DFT results

crystal  symmetry  theory  refractive index extrapolated to infinite wavelength  ion-clamped dielectric constant  refractive index at a wavelength of 589 nm  zero-frequency electronic birefringence Δn(0)  optical birefringence at 589 nm  νd
Au2Al2SeS3  C2  r2SCAN shifted to the HSE06 gap  2.53  6.42  2.69  0.061  0.073  12